Simulation summary

At the r2SCAN level, orthorhombic CaYNi (space group Cmcm) shows a resistivity times mean free path along worst axis of 25.7 ×10⁻¹⁶ Ω m².

According to HSE06, Sr2FeWO6 (space group P-1) has a calculated band gap of 2.01 eV.

According to r2SCAN+U, monoclinic CrNbO4 (space group C2/m) has a distance to the next valence band of its spin of 0.27 eV.

According to r2SCAN shifted to the HSE06 gap, monoclinic Na2BiInS4 (space group P2/m) has a refractive index at long wavelengths of 2.62, an electronic permittivity of 6.86, a refractive index at 589 nm of 2.85, a birefringence at long wavelengths of 0.202, a birefringence at 589 nm of 0.286 and an onset of direct absorption at 1 per μm of 2.74 eV.

According to r2SCAN, orthorhombic VMn2Co3 (space group Cmmm) has a field gradient Vzz (V) of 0.56 ×10²¹ V/m², a field gradient's asymmetry (V) of 0.82, a quadrupole coupling size (V) of 0.701 MHz and a highest NQR line (V) of 0.139 MHz.

At the r2SCAN+U level, rhombohedral MnSnO3 (space group R-3c) shows an electrons per atom (filled shells, Mn 3d) of 5.2, a band centre from the valence band top (filled shells, Mn 3d) of -2.26 eV, an electrons per atom (filled shells, Sn 5s) of 0.6, a band centre from the valence band top (filled shells, Sn 5s) of -7.25 eV, an electrons per atom (filled shells, Sn 5p) of 0.9 and a band centre from the valence band top (filled shells, Sn 5p) of -4.73 eV.

According to r2SCAN+U+rVV10, Mn3I7Br (space group P3m1) has a plasma frequency of 1.20 eV, a rms Fermi velocity of 1.44 ×10⁵ m/s, a resistivity times mean free path of 55.9 ×10⁻¹⁶ Ω m², a lowest plasma frequency of 1.01 eV, a highest plasma frequency of 1.28 eV and a resistivity times mean free path along best axis of 53.2 ×10⁻¹⁶ Ω m².

At the r2SCAN level, triclinic CsHSeO3 (space group P-1) shows a distance to the next valence band of 0.50 eV.

At the r2SCAN+rVV10 level, KLiCeS3 (space group P21/m) shows a quadrupole coupling size (Li) of 0.043 MHz, a highest NQR line (Li) of 0.024 MHz, a field gradient Vzz (Ce) of 9.57 ×10²¹ V/m² and a field gradient's asymmetry (Ce) of 0.13.

According to r2SCAN, orthorhombic La2Ni5Zn5 (space group Pmmm) has a plasma frequency of 4.28 eV, a rms Fermi velocity of 4.35 ×10⁵ m/s, a resistivity times mean free path of 12.3 ×10⁻¹⁶ Ω m², a lowest plasma frequency of 3.13 eV, a highest plasma frequency of 5.82 eV and a resistivity times mean free path along best axis of 7.36 ×10⁻¹⁶ Ω m².

At the r2SCAN level, HfNbZn4 (space group F-43m) shows a colour CIELAB (L*) of 76, a colour CIELAB (a*) of -1, a colour CIELAB (b*) of 4 and a colour CIELAB (C*) of 4.

According to r2SCAN+U, triclinic V6O7F5 (space group P1) has a mean Bader basin volume (V) of 7.9 Å³, a mean Bader basin volume (O) of 12.6 Å³ and a mean Bader basin volume (F) of 11.6 Å³.